Simulation summary

HfN2Ti [P-6m2] by DFT-LDA => density of states within about 0.4 eV of the Fermi level 0.268 states/eV per atom
Hf3Ti [P4/mmm] by GGA-PBE => density of states within about 0.4 eV of the Fermi level 1.570 states/eV per atom
GeSiTiV [Pmmn], 1 + 1 superlattice by GGA-PBEsol => density of states within about 0.4 eV of the Fermi level 0.639 states/eV per atom
CoNiGe4 [P4/mmm] by GGA-PBE => density of states within about 0.4 eV of the Fermi level 0.339 states/eV per atom
4H-metallic silver by GGA-PBE (remark: doubtful) => density of states within about 0.4 eV of the Fermi level 0.276 states/eV per atom
GeNiPdSi [Pmm2] by GGA-PBEsol => density of states within about 0.4 eV of the Fermi level 0.310 states/eV per atom
Co2Ge2NiPtSi2 [Pmm2], 1 + 1 superlattice by SCAN (remark: doubtful) => density of states within about 0.4 eV of the Fermi level 0.297 states/eV per atom, spin polarisation near the Fermi level -39.09 %
Mo3Nb2W3 [R-3m], 1 + 1 superlattice by rSCAN => density of states within about 0.4 eV of the Fermi level 0.460 states/eV per atom
CoFeMn [I4mm] by rVV10 (remark: doubtful: the cells may be in different spin or electronic states, so their differences needn't come from the stated change) => density of states within about 0.4 eV of the Fermi level 1.513 states/eV per atom, spin polarisation near the Fermi level -17.65 %, largest spin moment on one atom 1.633 μB
NiPd2PtSi4 [P-1], 2 + 2 superlattice by GGA-PBEsol => density of states within about 0.4 eV of the Fermi level 0.281 states/eV per atom
BiGaInSb [R3m], 2 + 2 superlattice by GGA-PBEsol => density of states within about 0.4 eV of the Fermi level 0.107 states/eV per atom
CoRhRuTi [Pmmm] by GGA-PBE => density of states within about 0.4 eV of the Fermi level 1.141 states/eV per atom